With r²SCAN, we obtain for Ag4I3Cl in Pm-3m, cubic (remark: doubtful: the cell and its end members may not have kept one structure) an enthalpy of mixing ΔH_mix from the Fm-3m end members AgCl and AgI of 19.47 meV/atom.